First-principles data

formula; space group; theory; calculated band gap Eg [eV]
Ba3BeO4; R-3c; SCAN; 3.3